{"formula": "C9H6FNO3S", "sg": "P-1, triclinic", "xc": "r2SCAN+rVV10", "absolute value of the nuclear quadrupole coupling constant of sulfur [MHz]": 17.4, "max. NQR freq. (S) [MHz]": 8.84, "Vzz at the F nucleus [×10²¹ V/m²]": 23.1, "(Vxx − Vyy)/Vzz at the F site": 0.13}
{"formula": "SrPt12B6", "sg": "R-3m, rhombohedral", "xc": "DFT (r2SCAN)", "absolute value of the nuclear quadrupole coupling constant of boron [MHz]": 1.74, "max. NQR freq. (B) [MHz]": 0.869}
{"formula": "Ca2Rh3CuSb4", "sg": "P-4m2, tetragonal", "xc": "DFT (r2SCAN)", "absolute value of the nuclear quadrupole coupling constant of copper [MHz]": 2.19, "max. NQR freq. (Cu) [MHz]": 1.09}
{"formula": "LiVO2(TeO3)", "sg": "P212121, orthorhombic", "xc": "DFT (r2SCAN)", "absolute value of the nuclear quadrupole coupling constant of vanadium [MHz]": 7.33, "max. NQR freq. (V) [MHz]": 1.56, "Vzz at the Te nucleus [×10²¹ V/m²]": -52.8, "(Vxx − Vyy)/Vzz at the Te site": 0.17}
{"formula": "VPd9Bi2", "sg": "P4/mmm, tetragonal", "xc": "DFT (r2SCAN)", "absolute value of the nuclear quadrupole coupling constant of bismuth [MHz]": 44.1, "max. NQR freq. (Bi) [MHz]": 7.35}
{"formula": "LaCoRhGe2", "sg": "I-4m2, tetragonal", "xc": "DFT (r2SCAN)", "absolute value of the nuclear quadrupole coupling constant of cobalt [MHz]": 6.97, "max. NQR freq. (Co) [MHz]": 1.48, "Vzz at the Rh nucleus [×10²¹ V/m²]": -1.38, "(Vxx − Vyy)/Vzz at the Rh site": 0.08, "Vzz at the Ge nucleus [×10²¹ V/m²]": 8.22, "(Vxx − Vyy)/Vzz at the Ge site": 0.41}
{"formula": "Hf2ZrTiN", "sg": "P4/mmm", "xc": "DFT (r2SCAN)", "absolute value of the nuclear quadrupole coupling constant of zirconium [MHz]": 49.8, "max. NQR freq. (Zr) [MHz]": 14.9, "Vzz at the Ti nucleus [×10²¹ V/m²]": -0.76, "(Vxx − Vyy)/Vzz at the Ti site": 0.00, "absolute value of the nuclear quadrupole coupling constant of titanium [MHz]": 4.51, "max. NQR freq. (Ti) [MHz]": 0.967}
{"formula": "Li2NiO2", "sg": "Immm", "xc": "r2SCAN+U", "absolute value of the nuclear quadrupole coupling constant of nickel [MHz]": 85.1, "max. NQR freq. (Ni) [MHz]": 42.6, "Vzz at the O nucleus [×10²¹ V/m²]": -5.88, "(Vxx − Vyy)/Vzz at the O site": 0.43, "absolute value of the nuclear quadrupole coupling constant of oxygen [MHz]": 3.64, "max. NQR freq. (O) [MHz]": 1.06}
{"formula": "rhombohedral CrBr3", "xc": "r2SCAN+U+rVV10", "absolute value of the nuclear quadrupole coupling constant of bromine [MHz]": 212, "max. NQR freq. (Br) [MHz]": 107}
{"formula": "Ni2IrPdSi2", "sg": "P4mm, tetragonal", "xc": "DFT (r2SCAN)", "absolute value of the nuclear quadrupole coupling constant of palladium [MHz]": 77.9, "max. NQR freq. (Pd) [MHz]": 23.4}
{"formula": "Sc2NiCuC", "sg": "P4/mmm, tetragonal", "xc": "DFT (r2SCAN)", "absolute value of the nuclear quadrupole coupling constant of nickel [MHz]": 24.0, "max. NQR freq. (Ni) [MHz]": 12.0, "Vzz at the Cu nucleus [×10²¹ V/m²]": -0.83, "(Vxx − Vyy)/Vzz at the Cu site": 0.00, "absolute value of the nuclear quadrupole coupling constant of copper [MHz]": 4.44, "max. NQR freq. (Cu) [MHz]": 2.22}
{"formula": "Ba2AlSbSe5", "sg": "Cmc21", "xc": "r2SCAN+rVV10", "absolute value of the nuclear quadrupole coupling constant of antimony [MHz]": 176, "max. NQR freq. (Sb) [MHz]": 52.9}
{"formula": "MgMnS2", "sg": "R3m", "xc": "DFT (r2SCAN)", "absolute value of the nuclear quadrupole coupling constant of manganese [MHz]": 3.35, "max. NQR freq. (Mn) [MHz]": 0.920}
{"formula": "SrPdGa2Ge", "sg": "Imm2, orthorhombic", "xc": "DFT (r2SCAN)", "absolute value of the nuclear quadrupole coupling constant of palladium [MHz]": 53.8, "max. NQR freq. (Pd) [MHz]": 16.1, "Vzz at the Ge nucleus [×10²¹ V/m²]": -3.81, "(Vxx − Vyy)/Vzz at the Ge site": 0.88, "absolute value of the nuclear quadrupole coupling constant of germanium [MHz]": 18.0, "max. NQR freq. (Ge) [MHz]": 2.81}
{"formula": "ordered Ta0.5Nb0.5B", "sg": "Amm2, orthorhombic", "xc": "DFT (r2SCAN)", "absolute value of the nuclear quadrupole coupling constant of niobium [MHz]": 20.0, "max. NQR freq. (Nb) [MHz]": 3.33}
{"formula": "Sr2Rh2ZnGa", "sg": "Ibam, orthorhombic", "xc": "DFT (r2SCAN)", "absolute value of the nuclear quadrupole coupling constant of gallium [MHz]": 2.86, "max. NQR freq. (Ga) [MHz]": 1.45}
{"formula": "Mg8Zn2Ga", "sg": "C2/m, monoclinic", "xc": "DFT (r2SCAN)", "absolute value of the nuclear quadrupole coupling constant of gallium [MHz]": 11.5, "max. NQR freq. (Ga) [MHz]": 6.44}
{"formula": "CaCo12B6", "sg": "R-3m, rhombohedral", "xc": "DFT (r2SCAN)", "absolute value of the nuclear quadrupole coupling constant of boron [MHz]": 0.716, "max. NQR freq. (B) [MHz]": 0.377}
{"formula": "Zr2VPtN", "sg": "P4/mmm, tetragonal", "xc": "DFT (r2SCAN)", "absolute value of the nuclear quadrupole coupling constant of vanadium [MHz]": 13.1, "max. NQR freq. (V) [MHz]": 2.81, "Vzz at the N nucleus [×10²¹ V/m²]": -0.59, "(Vxx − Vyy)/Vzz at the N site": 0.00, "absolute value of the nuclear quadrupole coupling constant of nitrogen [MHz]": 0.293, "max. NQR freq. (N) [MHz]": 0.219}
{"formula": "CsTcF8", "sg": "P4/nmm, tetragonal", "xc": "DFT (r2SCAN)", "absolute value of the nuclear quadrupole coupling constant of technetium [MHz]": 32.9, "max. NQR freq. (Tc) [MHz]": 5.48}
{"formula": "Rb2MnSnBr6", "sg": "Fm-3m, cubic", "xc": "r2SCAN+U+rVV10", "absolute value of the nuclear quadrupole coupling constant of bromine [MHz]": 158, "max. NQR freq. (Br) [MHz]": 78.9}
{"formula": "Sc2Ir5B4", "sg": "Fmmm, orthorhombic", "xc": "DFT (r2SCAN)", "absolute value of the nuclear quadrupole coupling constant of boron [MHz]": 1.12, "max. NQR freq. (B) [MHz]": 0.622}
{"formula": "MgCuZn", "sg": "Imma, orthorhombic", "xc": "DFT (r2SCAN)", "absolute value of the nuclear quadrupole coupling constant of copper [MHz]": 17.5, "max. NQR freq. (Cu) [MHz]": 8.77, "Vzz at the Zn nucleus [×10²¹ V/m²]": -4.81, "(Vxx − Vyy)/Vzz at the Zn site": 0.23, "absolute value of the nuclear quadrupole coupling constant of zinc [MHz]": 14.2, "max. NQR freq. (Zn) [MHz]": 4.21}
{"formula": "Bi2InO4Br", "sg": "P4/mmm, tetragonal", "xc": "DFT (r2SCAN)", "absolute value of the nuclear quadrupole coupling constant of indium [MHz]": 9.25, "max. NQR freq. (In) [MHz]": 1.54, "Vzz at the O nucleus [×10²¹ V/m²]": -3.34, "(Vxx − Vyy)/Vzz at the O site": 0.99, "absolute value of the nuclear quadrupole coupling constant of oxygen [MHz]": 2.07, "max. NQR freq. (O) [MHz]": 0.548}
{"formula": "Ca2RuZn3", "sg": "R-3m", "xc": "DFT (r2SCAN)", "absolute value of the nuclear quadrupole coupling constant of ruthenium [MHz]": 39.5, "max. NQR freq. (Ru) [MHz]": 11.8, "Vzz at the Zn nucleus [×10²¹ V/m²]": -8.53, "(Vxx − Vyy)/Vzz at the Zn site": 0.13, "absolute value of the nuclear quadrupole coupling constant of zinc [MHz]": 25.2, "max. NQR freq. (Zn) [MHz]": 7.52}
{"formula": "BaCaCdBr6", "sg": "P-31c", "xc": "r2SCAN+rVV10", "absolute value of the nuclear quadrupole coupling constant of bromine [MHz]": 92.2, "max. NQR freq. (Br) [MHz]": 52.3}
{"formula": "EuGa2Br8", "sg": "C2/m, monoclinic", "xc": "r2SCAN+rVV10", "absolute value of the nuclear quadrupole coupling constant of gallium [MHz]": 15.2, "max. NQR freq. (Ga) [MHz]": 7.66}
{"formula": "LaRh6GeAs3", "sg": "P-6m2, hexagonal", "xc": "DFT (r2SCAN)", "absolute value of the nuclear quadrupole coupling constant of germanium [MHz]": 2.76, "max. NQR freq. (Ge) [MHz]": 0.461, "Vzz at the As nucleus [×10²¹ V/m²]": 4.91, "(Vxx − Vyy)/Vzz at the As site": 0.59, "absolute value of the nuclear quadrupole coupling constant of arsenic [MHz]": 36.9, "max. NQR freq. (As) [MHz]": 19.5}
{"formula": "Na2MgScF7", "sg": "Imma, orthorhombic", "xc": "DFT (r2SCAN)", "absolute value of the nuclear quadrupole coupling constant of scandium [MHz]": 18.3, "max. NQR freq. (Sc) [MHz]": 3.86}
{"formula": "VMnNi4", "sg": "C2/m, monoclinic", "xc": "DFT (r2SCAN)", "absolute value of the nuclear quadrupole coupling constant of manganese [MHz]": 16.3, "max. NQR freq. (Mn) [MHz]": 4.82}
{"formula": "KCrP2SeS6", "sg": "C2, monoclinic", "xc": "r2SCAN+rVV10", "absolute value of the nuclear quadrupole coupling constant of chromium [MHz]": 3.20, "max. NQR freq. (Cr) [MHz]": 1.60, "Vzz at the P nucleus [×10²¹ V/m²]": 2.34, "(Vxx − Vyy)/Vzz at the P site": 0.39, "Vzz at the Se nucleus [×10²¹ V/m²]": -46.6, "(Vxx − Vyy)/Vzz at the Se site": 0.47}
{"formula": "In2GaF6", "sg": "C2/m, monoclinic", "xc": "DFT (r2SCAN)", "absolute value of the nuclear quadrupole coupling constant of gallium [MHz]": 5.97, "max. NQR freq. (Ga) [MHz]": 3.33}